Computed values

compound & symmetry & method & remark & result \\
\hline
orthorhombic Al4Th3 & Immm, #71 & r2SCAN+rVV10 & the magnetic order is undecided & highest magnetic moment on any atom 0.18 μB; magnetisation μ0M 0.07 T; Fermi-level spin polarization magnitude 9 %; energy of the lowest non-ferromagnetic order relative to the ferromagnetic state 2 meV per magnetic atom \\
GdBiTe3 & R3m & r2SCAN meta-GGA & - & highest magnetic moment on any atom 7.03 μB; magnetisation μ0M 0.00 T; energy of the lowest non-ferromagnetic order relative to the ferromagnetic state -1 meV per magnetic atom \\
orthorhombic Al3Fe5Ge2 & Cmcm, #63 & r2SCAN meta-GGA & - & highest magnetic moment on any atom 2.52 μB; magnetisation μ0M 0.00 T; Fermi-level spin polarization magnitude 0.00 %; energy of the lowest non-ferromagnetic order relative to the ferromagnetic state -17 meV per magnetic atom \\
tetragonal GeMnTe4Tl2 & I-42m, #121 & r2SCAN+rVV10 & - & highest magnetic moment on any atom 4.37 μB; magnetisation μ0M 0.00 T; energy of the lowest non-ferromagnetic order relative to the ferromagnetic state -22 meV per magnetic atom \\
rhombohedral C2NbU & R-3m, #166 & r2SCAN meta-GGA & - & highest magnetic moment on any atom 1.14 μB; magnetisation μ0M 0.00 T; Fermi-level spin polarization magnitude 0.00 %; energy of the lowest non-ferromagnetic order relative to the ferromagnetic state -27 meV per magnetic atom \\
monoclinic CaO6RuSrY & P2_1, #4 & r2SCAN meta-GGA & - & highest magnetic moment on any atom 1.60 μB; magnetisation μ0M 0.00 T; energy of the lowest non-ferromagnetic order relative to the ferromagnetic state -29 meV per magnetic atom \\
triclinic Bi7CrO28Si8 & P1, #1 & r2SCAN meta-GGA & the magnetic order is undecided & highest magnetic moment on any atom 2.40 μB; magnetisation μ0M 0.06 T; energy of the lowest non-ferromagnetic order relative to the ferromagnetic state 0.0 meV per magnetic atom \\
rhombohedral Co8MnY3 & R-3m, #166 & r2SCAN meta-GGA & - & highest magnetic moment on any atom 3.25 μB; magnetisation μ0M 0.90 T; Fermi-level spin polarization magnitude 63 %; energy of the lowest non-ferromagnetic order relative to the ferromagnetic state 63 meV per magnetic atom \\